Calculated properties

Calculations on orthorhombic Au₂ZnGeSe₄ (Pmn2₁, no. 31) with PBEsol (remark: doubtful: the gap is so narrow that the bands may be inverted) yield an electron band mass of 0.21 m0.